When Sn substituting for Ga (Sn_Ga) in zinc blende gallium antimonide (space group F-43m) is calculated with r²SCAN+rVV10, the tin Bader net charge at a total defect charge of +1 is 0.38 e. We ran r²SCAN on Sn substituting for Ti (Sn_Ti) in tetragonal lead titanate (remark: this charge state isn't settled) and found that its tin Bader net charge at a total defect charge of +2 is 2.57 e. We ran r²SCAN on Sn substituting for Hf (Sn_Hf) in monoclinic hafnium oxide (remark: this charge state isn't settled) and found that its tin Bader net charge at a total defect charge of +2 is 2.60 e. When Sn substituting for As (Sn_As) in cubic aluminum arsenide is calculated with r²SCAN (remark: this charge state isn't settled), the tin Bader net charge at a total defect charge of +1 is -1.40 e. We ran r²SCAN on a substitutional Sn impurity (Sn_Si) in diamond cubic silicon (space group Fd-3m) (remark: may be far off, from a poor partition) and found that its tin Bader net charge at a total defect charge of 0 is 0.15 e. We ran r²SCAN on Sn substituting for Ga (Sn_Ga) in GaAl7N8 (space group Cm) (ordered phase of the alloy) (remark: this charge state isn't settled) and found that its tin Bader net charge at a total defect charge of +1 is 2.06 e and its tin Bader net charge at a total defect charge of -1 is 1.06 e. We ran r²SCAN+rVV10 on a top Sn atom (originally bonded to 5 O and 1 F) on fluorinated (110)-oriented rutile SnO2 with a surface fluorine concentration of 9.3 atoms nm⁻² (1.29 nm² surface cell) (remark: sensitive to the slab's thickness) and found that its Bader charge on Sn is 2.65 e and its bond length from the Sn atom to its nearest bonded surface atom is 2.09 angstrom. When a top Sn atom (originally bonded to 6 F) carrying 1 NH3 on (001) surface of SnF4 (1.65 nm² surface cell) is calculated with r²SCAN+rVV10, the Bader charge on Sn is 2.79 e, the Σq_Bader over the ligands is 0.26 e, the outward movement of the Sn atom is 0.02 angstrom, the bond length from the Sn atom to its nearest bonded surface atom is 2.07 angstrom and the number of unbroken bonds between the Sn atom and the surface is 5. When Sn substituting for S (Sn_S) in zinc blende cadmium sulfide is calculated with r²SCAN (remark: this charge state isn't settled), the tin Bader net charge at a total defect charge of +1 is 0.01 e. We ran r²SCAN+rVV10 on Sn on Se's site in γ-InSe (space group R3m) (on the 3a site with 3 In neighbours at a mean 2.65 Å) and found that its tin Bader net charge at a total defect charge of -1 is -0.01 e and its tin Bader net charge at a total defect charge of -2 is 0.00 e. When Sn substituting for W (Sn_W) in WO3 (tungsten trioxide) (space group P2_1/c) is calculated with r²SCAN (remark: this charge state isn't settled), the tin Bader net charge at a total defect charge of +2 is 2.64 e, the tin Bader net charge at a total defect charge of +1 is 2.68 e and the tin Bader net charge at a total defect charge of -2 is 2.71 e. We ran r²SCAN on Sn substituting for In (Sn_In) in InAl7N8 (space group Cm) (ordered phase of the alloy) and found that its tin Bader net charge at a total defect charge of +1 is 2.02 e.